Calculated properties

Q: What does r²SCAN give for Ba2Pt4AgSb3 (P-4m2)?
A: The optical reflectivity R at 450 nm is 42 %, the optical reflectivity R at 550 nm is 51 %, the optical reflectivity R at 633 nm is 50 % and the optical reflectivity R at 650 nm is 49 %.

Q: What does r²SCAN give for Sc2CoZn (Fm-3m)?
A: The minimum Sc–Co interatomic distance is 2.81 Å and the minimum Sc–Zn interatomic distance is 2.81 Å.